crystal & space group & theory & bulk modulus [GPa] \\
\hline
Cd$_{2}$PtSSe$_{2}$ & P$\bar{3}$m1, trigonal & PET-OMAD-S (machine-learned potential) & 80 \\
Sr2Co3O5 & Cmmm & PET-OMat-S (machine-learned potential) & 93 \\
Ti-Ni-Al compound TiNiAl$_{4}$ & P$\bar{1}$, triclinic & SevenNet-0 (machine-learned potential) & 103 \\
C$_{14}$H$_{14}$N$_{4}$S$_{4}$ & P$\bar{1}$, triclinic & rVV10 & 19 \\
Sr$_{2}$ZrO$_{2}$Se$_{2}$ & I4/mmm, tetragonal & LDA & 87 \\
Ag-Cu compound Ag$_{5}$Cu & P4/mmm, tetragonal & EAM (force field) & 110 \\
TaMoNiAl & F-43m & EAM (force field) & 119 \\
AgTaO3 & Pm-3m & PBEsol & 223 \\
Mg-Pd-Cu compound MgPd$_{5}$Cu$_{2}$ & I4/mmm, tetragonal & PET-MAD-S 1.6 (machine-learned potential) & 141 \\
Zr-Cd compound ZrCd$_{2}$ & I4$_{1}$/amd, tetragonal & PET-OMat-S (machine-learned potential) & 82 \\
magnesium platinum oxide (MgPtO$_{3}$) & P6$_{3}$22, hexagonal & MACE-MPA-0 (machine-learned potential) & 120 \\
In4Ga3P6Sb & R3m & SevenNet-l3i5 (machine-learned potential) & 60 \\